DFT results

r²SCAN predicts that Hg3SSe2 in P3m1 (-1.6% uniaxial strain along [11-20]) has a length of lattice vector a of 4.322 Å, a unit cell dimension c of 21.24 Å, a crystallographic density Dx of 7.753 g/cm^3, an average distance from each atom to its closest neighbor of 2.625 Å, a minimum distance from Hg to its nearest neighbors of 2.567 Å and a largest Hg–ligand distance in the first coordination shell of 2.691 Å.